Computed values

According to r²SCAN+rVV10, a top Ni atom (originally bonded to 5 Cl) carrying 1 Br (the surface has 1 Cl fewer) on (10-14) facet of NiCl2 (cell area 1.44 nm²) has a Ni Bader charge of 1.08 e, an outward shift of the Ni atom of 0.02 Å, a smallest bond length linking the nickel atom to the surface of 2.30 Å and a Nb(Ni–surface), remaining of 4.